Simulation summary

Crystal	Space group	Method	Result	expt.
MnK<sub>2</sub>S<sub>2</sub>	Ibam	hybrid DFT (HSE06)	theoretical E<sub>g</sub>^dir 3.63 eV; D<sub>calc</sub> 2.40 g/cc	-
AlTlSe<sub>2</sub>	I4/mcm	hybrid DFT (HSE06)	theoretical E<sub>g</sub>^dir 1.13 eV; D<sub>calc</sub> 6.03 g/cc; energy relative to competing phases 17 meV atom⁻¹	-
SeO<sub>2</sub>	Pbcm	hybrid DFT (HSE06)	theoretical E<sub>g</sub>^dir 5.04 eV	-
AuBi<sub>2</sub>AgS<sub>4</sub>	C2/c	hybrid DFT (HSE06)	theoretical E<sub>g</sub>^dir 1.67 eV	-
Al<sub>2</sub>Bi<sub>2</sub>CaO<sub>7</sub>	R32	hybrid DFT (HSE06)	theoretical E<sub>g</sub>^dir 4.62 eV	-
Pb<sub>2</sub>SeCl<sub>2</sub>	P-3m1	hybrid DFT (HSE06)	theoretical E<sub>g</sub>^dir 2.25 eV	-
CrI2	Pmmn	DFT (PBE)	theoretical E<sub>g</sub>^dir 0.75 eV	-
CrCs<sub>2</sub>F<sub>5</sub>	P4/mmm	hybrid DFT (HSE06)	theoretical E<sub>g</sub>^dir 5.07 eV; D<sub>calc</sub> 3.87 g/cc	-
AgTl<sub>2</sub>PTe<sub>4</sub>	I-42m	hybrid DFT (HSE06)	theoretical E<sub>g</sub>^dir 0.53 eV	-
PdBi<sub>2</sub>O<sub>2</sub>S<sub>2</sub>	Immm	hybrid DFT (HSE06)	theoretical E<sub>g</sub>^dir 2.21 eV; D<sub>calc</sub> 8.10 g/cc	-
VNbO<sub>4</sub>	Cmmm	DFT (r2SCAN)	theoretical E<sub>g</sub>^dir 0.66 eV	-
kononovite (NaMgSO<sub>4</sub>F)	-	hybrid DFT (HSE06)	theoretical E<sub>g</sub>^dir 7.88 eV	-
stannite CdAg<sub>2</sub>GeSe<sub>4</sub>	I-42m	r2SCAN+rVV10	theoretical E<sub>g</sub>^dir 0.28 eV	-
Cu<sub>3</sub>Ba<sub>2</sub>O<sub>5</sub>	P-62m	DFT (r2SCAN)	theoretical E<sub>g</sub>^dir 1.34 eV	-
B<sub>2</sub>O<sub>3</sub>	Fdd2	hybrid DFT (HSE06)	theoretical E<sub>g</sub>^dir 7.92 eV; D<sub>calc</sub> 1.77 g/cc	B2O3 (amorphous): density = 1.84 g/cm³ (commercial glass, from specific gravity)
CuAs<sub>2</sub>P<sub>2</sub>Br	P-1	hybrid DFT (HSE06)	theoretical E<sub>g</sub>^dir 1.44 eV	-
GaCuI<sub>4</sub>	Pc	hybrid DFT (HSE06)	theoretical E<sub>g</sub>^dir 2.95 eV	-
LiNaP<sub>2</sub>O<sub>6</sub>	P1	hybrid DFT (HSE06)	theoretical E<sub>g</sub>^dir 7.31 eV; D<sub>calc</sub> 2.17 g/cc; energy relative to competing phases 26 meV atom⁻¹	-
Rb2KAlF6	Fm-3m	hybrid DFT (HSE06)	theoretical E<sub>g</sub>^dir 8.92 eV	-
Lu<sub>2</sub>CaO<sub>2</sub>F<sub>4</sub>	I4/mmm	hybrid DFT (HSE06)	theoretical E<sub>g</sub>^dir 6.40 eV; D<sub>calc</sub> 7.06 g/cc; energy relative to competing phases 31 meV atom⁻¹	-
BaMgSbF	P4/nmm	hybrid DFT (HSE06)	theoretical E<sub>g</sub>^dir 1.76 eV; D<sub>calc</sub> 4.81 g/cc; energy relative to competing phases -20 meV atom⁻¹	-
HfTl<sub>2</sub>I<sub>6</sub>	P-3	hybrid DFT (HSE06)	theoretical E<sub>g</sub>^dir 2.82 eV	-
TlFeSe2	C2/m	r2SCAN+rVV10	theoretical E<sub>g</sub>^dir 1.14 eV	-
hexagonal K₂TiF₆ (potassium hexafluorotitanate)	#186	hybrid DFT (HSE06)	theoretical E<sub>g</sub>^dir 7.33 eV; D<sub>calc</sub> 2.80 g/cc; energy relative to competing phases 16 meV atom⁻¹	K2TiF6 (P-3m1): density = 3.012 g/cm³ (relative density)